Calculated properties

We ran r²SCAN on ZnCa3F8 [Pm-3m, cubic] and found that its calculated band gap is 5.88 eV.
When the (0001) surface of PbTi3 [P63/mmc, hexagonal] (4.7-Å-thick slab) is calculated with LDA, the density of states within about 0.2 eV of the Fermi level is 1.979 states/eV per atom.